amorphous SiO2 with 4.1 OH per nm², Cl atom (in ClSb; bonded to Sb) of the adsorbed product of the step O-H* + O-SbCl2* → (O)2SbCl* + HCl (earlier: SbCl3 binds at O-H and loses Cl as HCl), coverage 0.69 per nm²; r2SCAN+rVV10 (remark: one small patch, and a learned potential made the glass; the surface is metastable, as it has a lower form; the product may have lower forms); length of the Cl–Sb bond: 2.35 angstrom; height h above the top non-H atom of the adsorbate-free slab: 2.2 angstrom